{"formula": "Pd5InAs", "sg": "P4/mmm", "xc": "r2SCAN", "ρ_calc [g cm⁻³]": 10.60, "energy above the convex hull of competing phases [meV atom⁻¹]": -43, "cohesive energy per atom [eV atom⁻¹]": 4.21, "total density of states (TDOS) at E_F [per eV per atom]": 0.15}
{"formula": "Cu2ZnSnSe2S2", "sg": "Fmm2", "xc": "r2SCAN", "ρ_calc [g cm⁻³]": 5.17, "energy above the convex hull of competing phases [meV atom⁻¹]": 21, "cohesive energy per atom [eV atom⁻¹]": 3.45}
{"formula": "GdBiO3", "sg": "R-3", "xc": "r2SCAN", "ρ_calc [g cm⁻³]": 8.66, "energy above the convex hull of competing phases [meV atom⁻¹]": 81, "cohesive energy per atom [eV atom⁻¹]": 5.42}
{"formula": "Li8Fe4O11", "sg": "P1", "xc": "r2SCAN", "ρ_calc [g cm⁻³]": 3.62, "energy above the convex hull of competing phases [meV atom⁻¹]": 31, "cohesive energy per atom [eV atom⁻¹]": 4.61}
{"formula": "huntite-type lanthanum iron borate", "xc": "r2SCAN+U", "ρ_calc [g cm⁻³]": 4.36, "energy above the convex hull of competing phases [meV atom⁻¹]": 15}
{"formula": "AgZn2AlTe4", "sg": "I-42m", "xc": "r2SCAN", "ρ_calc [g cm⁻³]": 5.44, "energy above the convex hull of competing phases [meV atom⁻¹]": 5, "cohesive energy per atom [eV atom⁻¹]": 2.81}
{"formula": "Fe2AlB2", "sg": "Cmmm", "xc": "r2SCAN", "ρ_calc [g cm⁻³]": 5.88, "energy above the convex hull of competing phases [meV atom⁻¹]": 5, "cohesive energy per atom [eV atom⁻¹]": 5.37, "total density of states (TDOS) at E_F [per eV per atom]": 0.13}
{"formula": "NaCa2", "sg": "P4/nmm", "xc": "r2SCAN", "ρ_calc [g cm⁻³]": 1.39, "energy above the convex hull of competing phases [meV atom⁻¹]": 25, "cohesive energy per atom [eV atom⁻¹]": 1.72, "total density of states (TDOS) at E_F [per eV per atom]": 0.84}
{"formula": "Ba6N3Br2F", "sg": "C2/m", "xc": "r2SCAN", "ρ_calc [g cm⁻³]": 5.22, "energy above the convex hull of competing phases [meV atom⁻¹]": 51, "cohesive energy per atom [eV atom⁻¹]": 4.08}
{"formula": "Na4CrO5", "sg": "I4", "xc": "r2SCAN+U", "ρ_calc [g cm⁻³]": 3.13, "energy above the convex hull of competing phases [meV atom⁻¹]": 40}
{"formula": "BaZnCoF7", "sg": "P21/c", "xc": "r2SCAN+U", "ρ_calc [g cm⁻³]": 4.96, "energy above the convex hull of competing phases [meV atom⁻¹]": 3}
{"formula": "CaNbF6", "sg": "R-3m", "xc": "r2SCAN", "ρ_calc [g cm⁻³]": 2.72, "energy above the convex hull of competing phases [meV atom⁻¹]": 28, "cohesive energy per atom [eV atom⁻¹]": 5.33}